Calculated properties

bare (100) face of TiN, reaction [C6H6N]* + InMe3 → Me* + [C6H6N]InMe2* (InMe3 = trimethylindium) at a full inhibitor layer of aniline (bound by aniline → C6H6N* + ½ H2; 4.5 per nm²), less one molecule per cell,, 1.78 nm² surface unit cell
functional: r2SCAN+rVV10
q_Bader of the reacting Ti atom at the transition state: 1.95 e
q_Bader of the reacting N atom at the transition state: -1.24 e
q_Bader of the reacting In atom at the transition state: 1.34 e
q_Bader of the reacting C atom at the transition state: -0.43 e